Calculated properties

compound  case  theory  remark  result
α-cristobalite SiO2(101) with 4.9 F per nm²  etch step (*O)SiF3 + H(g) → *OH + SiF3(g) (H• breaking the last Si-O back bond, from the O side; once the site has reacted with 2 HF), 1.63 nm² cell  r2SCAN+rVV10  not checked against measurements  adsorption energy before reaction (negative if bound) -0.06 eV; reaction energy (from the separated reactants to the separated products) 1.00 eV; reaction energy (from the separated reactants to the separated products, at the best site found) 0.84 eV; reaction energy (from the separated reactants to the adsorbed products, before desorption) 0.45 eV
Si₀.₅Ge₀.₅(100)-(2×1) surface, each dimer atom capped by one H  etch step (*Si)2(*SiH)GeH + HF(g) → (*Si)2GeHF + *SiH2 (HF breaking the Ge-Si dimer bond), initial bond lengths at one Ge site: Ge–H 1.54 Å, Ge–Si 2.40, 2.41, 2.44 Å, cell area 1.22 nm²  rev-vdW-DF2//r2SCAN+rVV10  not checked against measurements; one random arrangement of the alloy  adsorption energy before reaction (negative if bound) -0.13 eV; reaction energy (from the separated reactants to the product) -0.36 eV
clean (1̄11) facet of monoclinic HfO₂  reaction ZrCl4 → ZrCl3* + Cl* (dissociative adsorption), 1.31 nm² supercell  HSE06-D3(BJ)//r2SCAN+rVV10  not checked against measurements  adsorption energy before reaction (negative if bound) -3.76 eV; reaction energy (from the separated reactants to the product) -3.46 eV
CH₃-Si(111) (every atop Si site bearing one CH₃)  etch step (*Si)3Si(CH3) + HF(g) → (*Si)3SiF + CH4(g) (HF replacing CH3), cell area 1.15 nm²  rev-vdW-DF2//r2SCAN+rVV10  not checked against measurements  adsorption energy before reaction (negative if bound) -0.13 eV; reaction energy (from the separated reactants to the separated products) -1.35 eV; reaction energy (from the separated reactants to the adsorbed products, before desorption) -1.47 eV; desorption energy of the gaseous product 0.11 eV
4H-SiC(0001̄) with single-bilayer steps and hydrogen passivation everywhere but the reaction site  reaction SiH2Cl2(g) → SiH2Cl* + Cl* (dissociative adsorption; SiH2Cl goes to the C atom and Cl to the Si atom) at an atom of a step's edge and a top atom bonded to it (bare Si and bare C), 2.62 nm² supercell  ωB97M-V//r2SCAN+rVV10  not checked against measurements  adsorption energy before reaction (negative if bound) -0.56 eV; reaction energy (from the separated reactants to the product) -3.58 eV
bare anatase TiO₂(101) surface  etch step HCl(g) → Cl (on 1 Ti) + H (on 1 O) (HCl splitting its H-Cl bond, starting over Ti and O), 1.16 nm² supercell  RPBE//r2SCAN+rVV10  not checked against measurements  adsorption energy before reaction (negative if bound) -0.02 eV; reaction energy (from the separated reactants to the product) -0.41 eV
OH-terminated amorphous Ta₂O₅ (4.7 OH/nm²)  reaction O-H* + TaCl5 → O-TaCl4* + HCl (first ligand exchange), 1.27 nm² supercell  RPBE//r2SCAN+rVV10  not checked against measurements; one patch of a glass that a learned potential made; other bonds change too  adsorption energy before reaction (negative if bound) -1.17 eV; reaction energy (from the separated reactants to the separated products) -0.85 eV; reaction energy (from the separated reactants to the adsorbed products, before desorption) -0.85 eV; desorption energy of the gaseous product 0.00 eV
amorphous Si₃N₄ terminated with 4.3 F atoms and 4.3 NH groups per nm²  etch step (*N)SiF3 + COF2(g) → *N(COF) + SiF4(g) (COF2 breaking the last Si-N back bond; once the site has reacted with 2 HF), reaction site: Si, initial bonds to F: 1.57, 1.58 and 1.58 Å, to N: 1.67 Å, bond broken: 1.67 Å, cell area: 1.16 nm²  RPBE//r2SCAN+rVV10  not checked against measurements; one patch of a glass that a learned potential made; one site of one small amorphous model; the surface is metastable, as it has a lower form  adsorption energy before reaction (negative if bound) 0.00 eV; reaction energy (from the separated reactants to the separated products, at the best site found) -1.08 eV